1. Si(111) terminated with 1 ML H (one per top Si atom) and loaded with 3.5 HF/nm², 1.15 nm² surface cell: r2SCAN+rVV10 (remark: a rebuilt layer, which a real surface needn't reach) broken backbonds per supercell 5
2. initially bare amorphous HfO2, after replacing 2.5 O per nm² by 2 Br each, 1.20 nm² cell: r2SCAN+rVV10 (remark: a rebuilt layer, which a real surface needn't reach; one patch of a glass that a learned potential made) broken backbonds per supercell 1